wurtzite cadmium selenide, interstitial manganese (Mn_i) / r²SCAN+rVV10 / Bader charge of the Mn atom in charge state +2 1.15 e / Bader charge of the Mn atom in charge state +1 0.97 e